[PBEsol + transition-state theory with r2SCAN vibrations] tetragonal Al3Hf intermetallic in I4/mmm, TiAl3-type (D0_22), 0.2 at.% Al-rich (remark: the same calculation in r2SCAN missed its lab check on diffusion in compounds; a lower path may exist): activation energy for net-transport (non-tracer) diffusion of Al along the c axis at 300 °C = 1.98 eV, log10 D_Al (cm²/s) at 100 °C, ∥ c, net transport, not tracer = -29.1, log10 D_Al (cm²/s) at 300 °C, ∥ c, net transport, not tracer = -19.7, log10 D_Al (cm²/s) at 400 °C, ∥ c, net transport, not tracer = -17.1